Calculated properties

1. non-crystalline In–Ga–Zn oxide with [In]:[Ga]:[Zn] = 10:1:1, In atom (neighbours O at 2.06, 2.06, 2.06, 2.10 and 2.40 Å; nearest metal In at 3.17 Å; 2.39 Å from the defect) at an O vacancy (charge +2; the missing O was bonded to 3 In; nearest metals In at 1.7 Å, In at 2.3 Å, In at 2.4 Å, In at 3.1 Å and In at 3.3 Å): r2SCAN (remark: not checked against measurements; a learned potential made the glass; includes a lasting rearrangement of the glass; without the cell's charged background, about 0.2 eV higher per unit of positive charge; with the core hole its sign may differ) initial-state In 1s core-level binding energy shift relative to the In average in the defect-free film -0.05 eV, In 1s binding energy shift in the initial-state approximation, relative to the same atom without the defect 0.38 eV
2. reaction CH₃NCHO* + O* → CH₃NCO* + OH* on the Cu(111) surface: rev-vdW-DF2 stretched C-H bond length in the TS geometry (bond breaking) 1.45 Å, H-O bond length in the transition state (forming bond) 1.18 Å, magnitude of the TS imaginary frequency with the slab atoms held fixed 1375 cm⁻¹, net Bader charge on the adsorbate in the activated complex -1.43 e, ZPE correction to Ea,fwd -0.20 eV
3. erbium-doped GaN, rocksalt phase, doping level 4.17% of cation sites, σ = 0, single SQS configuration, Ga₄₆Er₂N₄₈: PBEsol (remark: the same calculation in r2SCAN+rVV10 missed its lab check) total energy difference with respect to the wurtzite phase 786.0 meV per formula unit
4. the third intermediate in the aqueous cleavage of the Sc-O bond of Sc(OH)2(H2O)-OSc(OH)2(H2O) (a cluster model of Sc2O3) by HF2⁻, 3 further explicit waters, etchant at 1 mol/L, a path on which the metal first binds the new group; at this point: with the bond whole and a new group other than water on the metal: B3LYP-D4/C-PCM Sc–O distance to the leaving group 2.346 Å
5. gaseous CrBr2, name: chromium dibromide: PBE0-D3(BJ)//ωB97X-D3(BJ) (remark: not checked against measurements) ionization energy without geometry relaxation 9.45 eV, IP_ad 9.35 eV, vertical EA 2.42 eV, adiabatic electron affinity 2.76 eV
6. pristine molybdenum (110) substrate, Mo atom (in Cl3MoO; bonded to O and 3 Cl, and to 3 Mo of the surface) of the adsorbed product of the step MoOCl4 → MoOCl3* + Cl*, 0.89 nm⁻² coverage: PBEsol ΔSCF on r2SCAN+rVV10 geometries (remark: not checked against measurements; the product may have lower forms; less sure for a transition metal in a compound) Mo 3d5/2 CLS after adding the surface's pre-adsorption work function (ref. Mo bonded to O and 4 Cl in MoOCl₄ gas) -6.28 eV
7. polar orthorhombic HfO₂ (space group Pca2_1) with 3.12% of the cations replaced by In and 3.12% by Ta, fully relaxed at zero stress, one Hf₃₀InTaO₆₄ special quasirandom structure, uniform switching path that exchanges the polar and spacer layers: PBEsol (remark: not checked against measurements) activation barrier for ferroelectric switching 79.6 meV per formula unit, ΔE between final and initial polarization states, E_final − E_initial, with dopants kept on their original sites -0.3 meV per formula unit, spontaneous polarisation along c, taken as half the switched charge 54.2 μC/cm²
8. amorphous SiOCN with 11 at.% H (Si₄₀O₄₀N₁₈C₁₀H₁₄ model), reaction Si-N + H2O → Si-OH + H-N of one molecule with one Si-N bond, cleavage of one 1.68 Å bond selected for a low-lying TS, attacked Si coordinated to 3 O and 1 N, departing N to 1 H and 2 Si at 118° and 125° relative to the cleaved bond: PBE0-D3(BJ) on r2SCAN+rVV10 geometries (remark: barely checked against measurements; the glass is a bond-switching model; probably about 0.2 eV too low, to judge by coupled cluster on molecules; the attacked bond doesn't fully break) ETS (vs. free gas + empty glass) 0.21 eV, reaction barrier measured from the molecule's most stable state beside the bond 0.83 eV